Crystal, Case, Theory, Remark, Mean harmonic wavenumber weighted by IR intensity [1/cm]
α-cristobalite SiO2(101) surface with 4.9 single silanol groups per nm², "band of the bend of CH bonded to two C and Hf (mixed with the C-C stretch of CH bonded to two C and Hf; the 2nd highest in wavenumber of 5 such; 2 modes per cell) at the reacting site after the step O-Hf(C5H5)(NMe2)(OH)* + H2O → O-Hf(C5H5)(OH)2* + HNMe2 (earlier: HfCp(NMe2)3 binds at O-H and loses NMe2 as HNMe2, then H2O replaces the grafted group's NMe2 with OH, releasing HNMe2), lateral cell size 1.6 nm²", PBEsol, such values missed their lab check in r2SCAN+rVV10; the product may have lower forms, 1047